Calculated properties

We ran r²SCAN on InP in F$\bar{4}$3m (under (111)[1$\bar{1}$0] shear, all other stress components relaxed) and found that its deformation energy (1.4% strain in shear) is 0.4 meV per atom, its deformation energy (3.5% strain in shear) is 2.6 meV per atom, its deformation energy (7% strain in shear) is 10.5 meV per atom, its deformation energy (10.5% strain in shear) is 23.3 meV per atom, its deformation energy (14% strain in shear) is 40.7 meV per atom and its deformation energy (17.5% strain in shear) is 62.2 meV per atom.

We ran r²SCAN on Mo in Im$\bar{3}$m (hydrostatic tensile loading) (remark: past the first instability in r2SCAN) and found that its elastic strain energy per atom at an average linear strain of 18% is 2238.7 meV per atom and its elastic strain energy per atom at an average linear strain of 20% is 2607.8 meV per atom.

When an ordered alloy with C on 1 of 8 Al sites in AlN in P63mc (wurtzite structure, neutral Al7CN8 cell of symmetry P3m1, in shear on (10-10) along [-12-10], other stresses relaxed) is calculated with r²SCAN (remark: run without spin, though a magnetic state lies lower at the highest stress), the deformation energy (1.4% strain in shear) is 0.7 meV per atom, the deformation energy (3.5% strain in shear) is 4.5 meV per atom, the deformation energy (7% strain in shear) is 17.8 meV per atom, the deformation energy (10.5% strain in shear) is 39.4 meV per atom, the deformation energy (14% strain in shear) is 68.6 meV per atom and the deformation energy (17.5% strain in shear) is 104.1 meV per atom.

We ran r²SCAN on AlRu in Pm$\bar{3}$m (under uniaxial strain perpendicular to (111), in-plane lattice parameters fixed) (remark: run without spin, though a magnetic state lies lower at the highest stress; past the first instability in r2SCAN) and found that its E$_{strain}$ at tensile strain ε = 36% is 814.4 meV per atom, its E$_{strain}$ at tensile strain ε = 39% is 896.5 meV per atom and its E$_{strain}$ at tensile strain ε = 42% is 978.0 meV per atom.

We ran r²SCAN on an ordered alloy with Zn substituting for 1 of 16 Si atoms in Si in Fd$\bar{3}$m (F$\bar{4}$3m Si$_{15}$Zn cell, zero net charge, (111)[11$\bar{2}$] shear deformation with all other strains free to relax) and found that its deformation energy (1.4% strain in shear) is 0.5 meV per atom, its deformation energy (3.5% strain in shear) is 2.7 meV per atom, its deformation energy (7% strain in shear) is 10.6 meV per atom, its deformation energy (10.5% strain in shear) is 24.0 meV per atom, its deformation energy (14% strain in shear) is 43.2 meV per atom and its deformation energy (17.5% strain in shear) is 67.9 meV per atom.

When SiC in P63mc (4H polytype, in tension along [2-1-10], other stresses relaxed) is calculated with r²SCAN, the E$_{strain}$ at tensile strain ε = 15% is 269.8 meV per atom, the E$_{strain}$ at tensile strain ε = 17.5% is 348.6 meV per atom, the E$_{strain}$ at tensile strain ε = 20% is 432.0 meV per atom, the E$_{strain}$ at tensile strain ε = 22.5% is 518.4 meV per atom, the E$_{strain}$ at tensile strain ε = 25% is 606.4 meV per atom and the E$_{strain}$ at tensile strain ε = 27.5% is 694.7 meV per atom.

When GaAs in F-43m (in tension along [111], other stresses relaxed) is calculated with r²SCAN, the E$_{strain}$ at tensile strain ε = 15% is 172.6 meV per atom and the E$_{strain}$ at tensile strain ε = 17.5% is 217.5 meV per atom.

When Cu in Fm$\bar{3}$m (tensile axis ∥ [210], all other σ$_{ij}$ = 0) is calculated with r²SCAN, the E$_{strain}$ at tensile strain ε = 10% is 28.9 meV per atom.

We ran r²SCAN on SiO$_{2}$ in P3$_{1}$21 (α-quartz phase, strained along the (0001) normal, zero transverse strain) and found that its E$_{strain}$ at tensile strain ε = 33% is 626.2 meV per atom, its E$_{strain}$ at tensile strain ε = 36% is 754.6 meV per atom, its E$_{strain}$ at tensile strain ε = 39% is 892.1 meV per atom, its E$_{strain}$ at tensile strain ε = 40.5% is 964.3 meV per atom, its E$_{strain}$ at tensile strain ε = 42% is 1037.8 meV per atom and its E$_{strain}$ at tensile strain ε = 42.8% is 1074.6 meV per atom.

When Nb in Im-3m (in tension along [110], other stresses relaxed) is calculated with r²SCAN (remark: the structure may change to another form before the highest stress; past the first instability in r2SCAN), the E$_{strain}$ at tensile strain ε = 15% is 96.1 meV per atom, the E$_{strain}$ at tensile strain ε = 17.5% is 139.2 meV per atom, the E$_{strain}$ at tensile strain ε = 20% is 189.4 meV per atom, the E$_{strain}$ at tensile strain ε = 22.5% is 245.7 meV per atom, the E$_{strain}$ at tensile strain ε = 25% is 306.2 meV per atom and the E$_{strain}$ at tensile strain ε = 27.5% is 370.1 meV per atom.

When CoSi$_{2}$ in Fm$\bar{3}$m (fluorite-type structure, in uniaxial strain normal to (111), lateral lattice held) is calculated with r²SCAN, the E$_{strain}$ at tensile strain ε = 1.2% is 1.7 meV per atom, the E$_{strain}$ at tensile strain ε = 3% is 10.6 meV per atom, the E$_{strain}$ at tensile strain ε = 6% is 40.0 meV per atom, the E$_{strain}$ at tensile strain ε = 9% is 82.4 meV per atom, the E$_{strain}$ at tensile strain ε = 10.5% is 106.0 meV per atom and the E$_{strain}$ at tensile strain ε = 11.2% is 118.0 meV per atom.

When RuSi in Pm$\bar{3}$m (tensile axis ∥ [110], all other σ$_{ij}$ = 0) is calculated with r²SCAN (remark: past the first instability in r2SCAN), the E$_{strain}$ at tensile strain ε = 22.5% is 355.0 meV per atom, the E$_{strain}$ at tensile strain ε = 25% is 412.8 meV per atom, the E$_{strain}$ at tensile strain ε = 27.5% is 469.9 meV per atom and the E$_{strain}$ at tensile strain ε = 30% is 525.7 meV per atom.

When WSi$_{2}$ in I4/mmm (C11b-type, sheared along [100] on the (013) plane, remaining stresses relaxed to zero) is calculated with r²SCAN, the deformation energy (1.4% strain in shear) is 1.8 meV per atom, the deformation energy (3.5% strain in shear) is 11.2 meV per atom, the deformation energy (7% strain in shear) is 44.4 meV per atom, the deformation energy (10.5% strain in shear) is 97.6 meV per atom, the deformation energy (14% strain in shear) is 167.7 meV per atom and the deformation energy (17.5% strain in shear) is 250.4 meV per atom.

When MgO in Fm$\bar{3}$m (under (110)[1$\bar{1}$0] shear, all other stress components relaxed) is calculated with r²SCAN (remark: past the first instability in r2SCAN), the deformation energy (17.5% strain in shear) is 83.5 meV per atom, the deformation energy (21% strain in shear) is 112.9 meV per atom, the deformation energy (24.5% strain in shear) is 143.4 meV per atom, the deformation energy (28% strain in shear) is 174.1 meV per atom and the deformation energy (31.5% strain in shear) is 204.0 meV per atom.

We ran r²SCAN on Si$_{3}$N$_{4}$ in P6$_{3}$/m (structure type β-Si$_{3}$N$_{4}$, tensile axis ∥ [2$\bar{1}$$\bar{1}$0], other σ$_{ij}$ = 0) and found that its E$_{strain}$ at tensile strain ε = 23.8% is 502.7 meV per atom and its E$_{strain}$ at tensile strain ε = 25% is 515.0 meV per atom.

When La$_{2}$O$_{3}$ in P$\bar{3}$m1 (A-type structure, in shear on (0001) along [-12-10], other stresses relaxed) is calculated with r²SCAN (remark: the indices depend on the axes' setting, which may be turned 180° about c from the usual one), the deformation energy (1.4% strain in shear) is 0.4 meV per atom, the deformation energy (3.5% strain in shear) is 2.5 meV per atom, the deformation energy (7% strain in shear) is 9.9 meV per atom, the deformation energy (10.5% strain in shear) is 21.6 meV per atom, the deformation energy (14% strain in shear) is 36.5 meV per atom and the deformation energy (17.5% strain in shear) is 53.1 meV per atom.

We ran r²SCAN on TaLiO$_{3}$ in R3c (LiNbO$_{3}$-type, (11$\bar{2}$0)[1$\bar{1}$00] shear, other stress components relaxed) (remark: past the first instability in r2SCAN) and found that its deformation energy (17.5% strain in shear) is 82.8 meV per atom, its deformation energy (18.4% strain in shear) is 89.4 meV per atom, its deformation energy (19.2% strain in shear) is 95.7 meV per atom and its deformation energy (21% strain in shear) is 103.9 meV per atom.

We ran r²SCAN on CeO$_{2}$ in Fm$\bar{3}$m (fluorite phase, (111)[11$\bar{2}$] shear deformation with the remaining strain components free to relax) and found that its deformation energy (1.4% strain in shear) is 0.7 meV per atom, its deformation energy (3.5% strain in shear) is 4.4 meV per atom, its deformation energy (7% strain in shear) is 17.4 meV per atom, its deformation energy (10.5% strain in shear) is 38.0 meV per atom, its deformation energy (14% strain in shear) is 65.3 meV per atom and its deformation energy (17.5% strain in shear) is 98.3 meV per atom.

When NiAl in Pm-3m (in shear on (112) along [-1-11], other stresses relaxed) is calculated with r²SCAN, the deformation energy (1.4% strain in shear) is 0.4 meV per atom, the deformation energy (3.5% strain in shear) is 2.2 meV per atom, the deformation energy (7% strain in shear) is 8.1 meV per atom, the deformation energy (10.5% strain in shear) is 17.0 meV per atom, the deformation energy (14% strain in shear) is 28.2 meV per atom and the deformation energy (17.5% strain in shear) is 41.3 meV per atom.

We ran r²SCAN on HfO2 in P21/c (baddeleyite structure, axes a < b < c, β = 100°, in shear on (011) along [100], other stresses relaxed) and found that its deformation energy (11.8% strain in shear) is 51.6 meV per atom.

When NbLiO$_{3}$ in R3c (LiNbO$_{3}$ structure, strained along the (10$\bar{1}$0) normal, in-plane lattice vectors fixed) is calculated with r²SCAN, the E$_{strain}$ at tensile strain ε = 1.2% is 0.8 meV per atom, the E$_{strain}$ at tensile strain ε = 3% is 5.1 meV per atom, the E$_{strain}$ at tensile strain ε = 6% is 19.2 meV per atom, the E$_{strain}$ at tensile strain ε = 7.5% is 28.6 meV per atom and the E$_{strain}$ at tensile strain ε = 8.2% is 33.2 meV per atom.

When ZnO in P6$_{3}$mc (WZ, (11$\bar{2}$2)[$\bar{1}$$\bar{1}$23] shear loading, other σ$_{ij}$ = 0) is calculated with r²SCAN, the deformation energy (1.4% strain in shear) is 0.4 meV per atom, the deformation energy (3.5% strain in shear) is 2.1 meV per atom, the deformation energy (7% strain in shear) is 8.5 meV per atom, the deformation energy (10.5% strain in shear) is 18.9 meV per atom, the deformation energy (14% strain in shear) is 32.8 meV per atom and the deformation energy (17.5% strain in shear) is 50.0 meV per atom.

When W in Im$\bar{3}$m ((111) biaxial tension, equal in-plane strains, zero out-of-plane normal stress) is calculated with r²SCAN (remark: past the first instability in r2SCAN), the stored elastic energy when biaxially strained by 12% is 667.4 meV per atom, the stored elastic energy when biaxially strained by 14% is 870.2 meV per atom, the stored elastic energy when biaxially strained by 16% is 1086.1 meV per atom, the stored elastic energy when biaxially strained by 18% is 1310.9 meV per atom, the stored elastic energy when biaxially strained by 20% is 1540.4 meV per atom and the stored elastic energy when biaxially strained by 22% is 1771.2 meV per atom.

When GaN in P63mc (wurtzite structure, in uniaxial strain normal to (0001), lateral lattice held) is calculated with r²SCAN, the E$_{strain}$ at tensile strain ε = 1.2% is 1.9 meV per atom, the E$_{strain}$ at tensile strain ε = 3% is 12.2 meV per atom, the E$_{strain}$ at tensile strain ε = 6% is 47.1 meV per atom, the E$_{strain}$ at tensile strain ε = 9% is 100.6 meV per atom, the E$_{strain}$ at tensile strain ε = 12% is 166.9 meV per atom and the E$_{strain}$ at tensile strain ε = 13% is 189.6 meV per atom.

When Ru in P6$_{3}$/mmc ([10$\bar{1}$0] compression with full transverse and shear relaxation) is calculated with r²SCAN, the energy increase ΔE over the unstrained state at 0.8% compressive strain is 1.5 meV per atom, the energy increase ΔE over the unstrained state at 2% compressive strain is 9.2 meV per atom, the energy increase ΔE over the unstrained state at 4% compressive strain is 38.2 meV per atom, the energy increase ΔE over the unstrained state at 6% compressive strain is 89.5 meV per atom, the energy increase ΔE over the unstrained state at 8% compressive strain is 164.8 meV per atom and the energy increase ΔE over the unstrained state at 10% compressive strain is 263.7 meV per atom.

We ran r²SCAN on an ordered alloy with Si substituting for 1 of 2 Ge atoms in Ge in Fd$\bar{3}$m (F$\bar{4}$3m GeSi cell, zero net charge, (111)[11$\bar{2}$] shear deformation with all other strains free to relax) and found that its deformation energy (21% strain in shear) is 127.0 meV per atom, its deformation energy (24.5% strain in shear) is 163.0 meV per atom, its deformation energy (28% strain in shear) is 200.0 meV per atom, its deformation energy (31.5% strain in shear) is 238.6 meV per atom, its deformation energy (35% strain in shear) is 277.8 meV per atom and its deformation energy (38.5% strain in shear) is 314.5 meV per atom.

When NiSi in Pnma (MnP-type phase, lattice parameters b < a < c, strained equibiaxially in tension parallel to (100), stress-free along the normal) is calculated with r²SCAN, the stored elastic energy when biaxially strained by 0.8% is 1.3 meV per atom, the stored elastic energy when biaxially strained by 2% is 8.0 meV per atom, the stored elastic energy when biaxially strained by 4% is 29.3 meV per atom, the stored elastic energy when biaxially strained by 5% is 45.0 meV per atom, the stored elastic energy when biaxially strained by 6% is 63.0 meV per atom and the stored elastic energy when biaxially strained by 6.7% is 76.2 meV per atom.

When Ti in P6$_{3}$/mmc (under (0001)[2$\bar{1}$$\bar{1}$0] shear, all other stress components relaxed) is calculated with r²SCAN (remark: in r2SCAN the structure is unstable, or nearly so, even before it's strained), the deformation energy (1.4% strain in shear) is 0.6 meV per atom, the deformation energy (3.5% strain in shear) is 3.5 meV per atom, the deformation energy (7% strain in shear) is 13.6 meV per atom, the deformation energy (10.5% strain in shear) is 29.3 meV per atom, the deformation energy (14% strain in shear) is 49.4 meV per atom and the deformation energy (17.5% strain in shear) is 72.1 meV per atom.

When Al$_{3}$Ru$_{2}$ in I4/mmm (Os$_{2}$Al$_{3}$ prototype, [100] tensile loading, all other stresses zero) is calculated with r²SCAN, the E$_{strain}$ at tensile strain ε = 1% is 1.1 meV per atom, the E$_{strain}$ at tensile strain ε = 2.5% is 6.9 meV per atom, the E$_{strain}$ at tensile strain ε = 5% is 26.1 meV per atom, the E$_{strain}$ at tensile strain ε = 7.5% is 55.8 meV per atom, the E$_{strain}$ at tensile strain ε = 10% is 94.3 meV per atom and the E$_{strain}$ at tensile strain ε = 12.5% is 139.5 meV per atom.

We ran r²SCAN on ZrB$_{2}$ in P6/mmm (AlB$_{2}$-type, (0001)[1$\bar{1}$00] shear, other stress components relaxed) and found that its deformation energy (21% strain in shear) is 312.7 meV per atom.

When Al$_{3}$Ta in I4/mmm (D022 structure, in tension along [110], other stresses relaxed) is calculated with r²SCAN, the E$_{strain}$ at tensile strain ε = 1% is 1.5 meV per atom, the E$_{strain}$ at tensile strain ε = 2.5% is 9.1 meV per atom, the E$_{strain}$ at tensile strain ε = 5% is 33.6 meV per atom, the E$_{strain}$ at tensile strain ε = 7.5% is 70.0 meV per atom, the E$_{strain}$ at tensile strain ε = 10% is 115.4 meV per atom and the E$_{strain}$ at tensile strain ε = 12.5% is 167.3 meV per atom.

When MoSi2 in I4/mmm (C11b structure, in shear on (001) along [100], other stresses relaxed) is calculated with r²SCAN, the deformation energy (1.4% strain in shear) is 1.7 meV per atom, the deformation energy (3.5% strain in shear) is 10.9 meV per atom, the deformation energy (7% strain in shear) is 43.3 meV per atom, the deformation energy (10.5% strain in shear) is 96.2 meV per atom, the deformation energy (14% strain in shear) is 167.8 meV per atom and the deformation energy (17.5% strain in shear) is 256.4 meV per atom.